First-principles data

Within G0W0@ωB97X-D3(BJ)//ωB97X-D3(BJ), gaseous Ni(dmae)2 (name: bis(2-dimethylaminoethoxo)nickel) (remark: not checked against measurements) is found to have a binding energy of occupied level 25, counted from the highest, with levels of like energy grouped of 23.1 eV, a binding energy of occupied level 26, counted from the highest, with levels of like energy grouped of 23.4 eV, a binding energy of occupied level 27, counted from the highest, with levels of like energy grouped of 28.3 eV and a binding energy of occupied level 28, counted from the highest, with levels of like energy grouped of 29.3 eV.